Task: estimate the DFT-r2SCAN result for C2Ce2Cl [C2/c, #15].
Answer: log moment slope with log volume 0.90 and hydrostatic bulk modulus 54.8 GPa

Task: estimate the DFT-r2SCAN result for Sr3Cu2TaO9 [P-3m1].
Answer: states at Fermi level with spin-orbit coupling 0.35 per eV per atom

Q: What does DFT-r2SCAN give for AgMg2Sn [P4/mmm, #123]?
A: The interband ε2 (0.5 eV) is 121, the interband ε2 (0.75 eV) is 47, the interband ε2 (1 eV) is 27, the interband ε2 (1.25 eV) is 14, the interband ε2 (1.5 eV) is 11 and the interband ε2 (2 eV) is 17.

Q: What does r²SCAN+rVV10 give for C26H22N6 [P-1]?
A: The mean Bader basin volume (C) is 9.7 Å³, the mean Bader basin volume (H) is 6.3 Å³ and the mean Bader basin volume (N) is 13.8 Å³.